Computed values

ωB97X-D3(BJ) gives gaseous AlPhCl (name: chloro(phenyl)aluminium) a zero-point energy of 2.530 eV. r2SCAN+rVV10 predicts that one P atom on free-standing monolayer h-BN with a single B vacancy (where it lands) has a harmonic wavenumber of the guest with the sheet held still (highest mode) of 522 cm-1, a harmonic wavenumber of the guest with the sheet held still (2nd highest mode) of 522 cm-1 and a harmonic wavenumber of the guest with the sheet held still (3rd highest mode) of 504 cm-1.